Simulation summary

- Mg-substituted wurtzite Al0.67Sc0.33N, 12.5% on cation sites, with 4.17% of N sites vacant to compensate, stress-free, Al26Sc16Mg6N46 SQS supercell, one configuration: DFT (LDA) open-circuit longitudinal sound velocity along the c axis 7.79 km/s
- O-transfer step from adsorbed OCHNCHC(O)O to the Cu(111) surface, OCHNCHC(O)O* → OCHNCHCO* + O*: harmonic transition-state theory on optB88-vdW//rev-vdW-DF2 (remark: the same calculation in rev-vdW-DF2 missed its lab check on barriers) 200 °C forward rate constant, log10(k/s⁻¹) 4.1, 300 °C forward rate constant, log10(k/s⁻¹) 5.7, 400 °C forward rate constant, log10(k/s⁻¹) 6.9, log10 of the site-normalized backward rate constant in s⁻¹ at unit coverages, 300 °C 11.1
- borophosphosilicate glass with three B and two P to 14 Si (modelled as Si28B6P4O75), reaction P-O + HF → P-F + H-O of one molecule with one P-O bond, at one 1.56 Å bond picked for a low transition state, with the attacked P bonded to 4 O, and the leaving O to 1 P and 1 Si at an angle of 147° to the bond: PBE0-D3(BJ) on r2SCAN+rVV10 geometries (remark: barely checked against measurements; the glass is a bond-switching model; other bonds change too; probably about 0.2 eV too low, to judge by coupled cluster on molecules; the highest of 3 saddles; the H passes by way of another atom; a higher saddle may lie on the way) transition state energy ETS (referenced to the free gas and pristine glass) 0.50 eV, Ea (from the molecule's lowest state next to the bond) 0.77 eV
- 3C-SiC (F-43m), H on C's site, charge +1, H relaxed off the site, like an interstitial beside a vacancy, no free-carrier scattering, 1e20 defects/cm³: PBEsol (partly with r2SCAN force constants) + T-matrix and Boltzmann transport (remark: the same calculation in r2SCAN missed its lab check on dopants that give free carriers; the defect's scattering is probably a little low; may not be converged in the phonon mesh; from a small supercell, whose images affect the defect strongly) lattice thermal conductivity (LTC) at T = 200 K 228 W/(m K), lattice thermal conductivity (LTC) at T = 400 K 138 W/(m K), lattice thermal conductivity (LTC) at T = 600 K 102 W/(m K)
- tBuNH2 adsorbed on bare Co(0001), coverage 1.19 per nm², intact: rev-vdW-DF2 (remark: the same calculation in r2SCAN+rVV10 missed its lab check) energy of adsorption, negative when adsorption is favorable -1.13 eV
- gas-phase reaction AlCl2(Me-amd) → AlCl(Me-amd) + Cl, Me-amd: N,N'-dimethylacetamidinato: a collision-limit estimate on ωB97M-V//PBE0-D3(BJ) (remark: not checked against measurements; a structure keeps a stray imaginary mode) upper bound on log10(k∞/s⁻¹) at 200 °C -41.6, upper bound on log10(k∞/s⁻¹) at 300 °C -31.4, upper bound on log10(k∞/s⁻¹) at 400 °C -24.2
- amorphous HfO2 with 6.7 OH groups/nm², surface Hf atom (bonded to 7 O; 2.6 Å below the adsorbate-free surface's top heavy atom) beside intact adsorbed Zr(NMe2)4, surface concentration Γ = 0.84 nm⁻²: r2SCAN on r2SCAN+rVV10 geometries (remark: one small patch, and a learned potential made the glass; at best metastable, as a reacted form is lower; a bond of the surface opens) Bader atomic charge q(Hf) in the electronic ground state 2.65 e, Bader charge of Hf with the core hole (hole charge included) 2.80 e
- HCl on β-Si3N4(0001) with 6.0 Si-H and 6.0 NH per nm², non-dissociative adsorption, θ = 0.67 nm⁻²: RPBE-D3//r2SCAN+rVV10 (remark: not checked against measurements) energy of adsorption, negative when adsorption is favorable -0.35 eV
- SiH-Si + OH⁻ reaction in water (Si–Si cleavage, (111)-like corner of the H-capped Si10 cage), with 3 extra water molecules treated explicitly, 1 mol L⁻¹ etchant, direct pathway involving no adduct: LC-ωPBE-D3(BJ)/SMD//B3LYP-D4 (remark: this method missed its lab check) Gibbs free energy barrier at 25 °C (largest rise from the reactants or any preceding minimum) 77.1 kJ mol⁻¹, per-bond log10 TST rate (rate in s⁻¹) for 1 M etchant at T = 25 °C -0.7
- SiH2(NEt2)2 adsorbed on TiN(111), with a full layer of O in the places of the next N, and H on one O in three, non-dissociative adsorption, θ = 0.62 nm⁻²: r2SCAN+rVV10 (remark: an idealized termination; at best metastable, as a reacted form is lower in r2SCAN+rVV10) min. d(H···N), H-bond with surface O-H as the donor 1.57 Å, largest change in Si–N bond distance upon adsorption 0.069 Å, largest change in C–N bond distance upon adsorption 0.031 Å
- isolated S adatom on an unsupported 1T-SnS2 monolayer: r2SCAN+rVV10 (remark: one charge is never the lowest in HSE06 (negative U); such values missed their lab check) E(2+/1+) - E_VBM 0.29 eV, E_CBM - E(2+/1+) 1.66 eV, defect level ε(+2/+1) with respect to the vacuum level -6.82 eV, E(1+/0) - E_VBM 0.33 eV, E_CBM - E(1+/0) 1.62 eV, defect level ε(+1/0) with respect to the vacuum level -6.78 eV
- magnesium-doped ZrO2 in the polar Pca2_1 phase, Mg on 6.25% of cation sites with compensating V_O on 3.12% of O sites, stress-free, Zr30Mg2O62 SQS supercell, one configuration: DFT-HSE06 (remark: linear only in small fields) mean static k value at fixed strain 26.3, static dielectric tensor component ε11 at fixed strain, with 1 along the long axis a 20.2, clamped static relative permittivity along b 25.9, polar-axis (c) static dielectric constant, strain-clamped 32.8
- amorphous In-Ga-Zn oxide (In:Ga:Zn = 1:2:1), O atom (neighbours Ga at 1.94 Å (which has 5 O), Ga at 1.97 Å (3 O), Zn at 1.99 Å (4 O), Zn at 2.15 Å (5 O); 2.97 Å from the defect) at an O vacancy (charge +1; the missing O was bonded to 1 In and 2 Ga; nearest metals Ga at 1.7 Å, In at 2.0 Å, Ga at 2.4 Å, Zn at 2.7 Å and Ga at 3.6 Å): HSE06 on r2SCAN geometries (remark: a learned potential made the glass; this form is never the stable one in HSE06) local s spin magnetization inside the PAW sphere 0.004 electrons, p-projected spin density integrated over the atomic PAW sphere 0.047 electrons
- gas-phase reaction Hacac → CH3C(O)CHC(CH2)OH + H, Hacac: acetylacetone (enol): a collision-limit estimate on ωB97M-V//PBE0-D3(BJ) with Lindemann falloff (remark: not checked against measurements) log10 of an upper bound on the rate constant in s⁻¹ at 300 °C, in 100 Pa of N2 -18.5
- In substituting for one Al atom in the outermost atomic layer of Al-terminated θ-CuAl2(001): rev-vdW-DF2 In height above the topmost atoms of the clean surface 0.52 Å, off-site displacement of In 0.53 Å, nearest-neighbor In–Cu distance 2.74 Å, nearest-neighbor In–Al distance 2.86 Å, atoms-in-molecules (AIM) charge of indium 0.05 e, maximal displacement magnitude among host atoms 0.15 Å
- Al2O3 with an amorphous structure, reaction Al-O + H2S → Al-SH + H-O of one molecule with one Al-O bond, representative scissile bond of 1.75 Å, attacked Al center 4-fold coordinated by O, departing O 3-fold by Al, angled 123° and 132° from that bond: rev-vdW-DF2 on r2SCAN+rVV10 geometries (remark: not checked against measurements; a learned potential made the glass; other bonds change too; the search is unsure in glasses with a metal) initial-state energy (molecule next to the bond) referenced to the free gas and the bare glass 2.24 eV
- gas-phase insertion pathway from VOCl3 + SiH2 to VO(SiH2Cl)Cl2: PBE0-D3(BJ)//ωB97X-D3(BJ) (remark: the same calculation in ωB97M-V missed its lab check on transition metals' reaction enthalpies; a species has a lower, rearranged form) ΔH_rxn at 298 K -228.2 kJ mol⁻¹
- (3-aminopropyl)triethoxysilane adsorbed on α-cristobalite SiO2(101) with 2.4 OSiMe3 and 2.4 OH per nm², coverage 0.61 per nm², intact: RPBE-D3//r2SCAN+rVV10 (remark: not checked against measurements; one of several forms of this termination) energy of adsorption, negative when adsorption is favorable -1.32 eV
- amorphous-state AlOF, top Al atom (originally bonded to 4 F and 2 O) carrying 3 Cl (the surface has 3 F fewer), rebuilt surface geometry, in-plane cell area 1.39 nm²: r2SCAN+rVV10 (remark: a state may be metastable; one site of one small amorphous model) Bader partial charge on the aluminum atom 2.56 e, sum of the Bader charges of the ligands -2.47 e, outward displacement of the Al atom -0.10 Å, d_min(Al–surface) 1.84 Å, number of remaining Al–surface bonds 3
- Ir (Fm-3m), free-standing 1.78 nm thick (111) film, 8 atomic layers, with 7.8 H atoms/nm² adsorbed in an ordered layer on the top face: PBEsol + non-self-consistent spin-orbit coupling on rescaled r2SCAN geometries N(EF) per atom of the conductor 0.915 states/(eV atom)
- one Ar atom on free-standing pristine monolayer 1H-MoSe2, in its physisorption well: HSE06-D3(BJ) on r2SCAN+rVV10 geometries calculated HOMO–LUMO gap at the Γ point in a periodic sheet of 81 atoms 1.92 eV
- O vacancy–N complex near the amorphous Al2O3/bixbyite In2O3(001) interface, 0.1 Å from interface 1 on the amorphous Al2O3 side: DFT-HSE06 (remark: one site in one model; a metastable level; includes a wider rearrangement of the stack; this method missed its lab check) +1/0 transition level above the VBM of bixbyite In2O3 2.27 eV
- gaseous CrF3⁻, quintet, anion of: chromium trifluoride: ωB97X-D3(BJ) zero-point energy 0.122 eV
- glassy In2O3, O atom (bonded to 5 In; to 4 In without the defect; 3.66 Å from the defect) at interstitial H (charge +1; as a hydroxyl; nearest metals In at 2.5 Å, In at 2.6 Å, In at 2.7 Å, In at 2.7 Å and In at 2.7 Å): LAK on r2SCAN geometries (remark: such values missed their lab check; a learned potential made the glass) C_Q(¹⁷O) -1.51 MHz